Calculated properties

## rock-salt CaO (Fm-3m), (110) surface, 6.8 Å film
PBE0@PBE results
electron affinity: 0.97 eV
experiment: CaO (Fm-3m): electron affinity = 1 eV